First-principles data

Calculations on the reaction NbBr5* → NbBr4* + Br* on Si-terminated NbSi2(10-12) precovered with 13.7 Si per nm² (1.53 nm² cell) with rev-vdW-DF2 (remark: the layer has a lower arrangement that the search missed; the barrier may be too high, as the path starts above the reactants' lowest state; the surface itself rearranges) yield a breaking Nb-Br bond distance at the TS of 4.23 Å, a transition-state imaginary-mode wavenumber with immobile slab atoms, sign dropped of 19 cm-1, a total net Bader charge of the adsorbed species in the TS geometry of -0.90 e and a ZPE correction to E$_{a}$,fwd of -0.01 eV.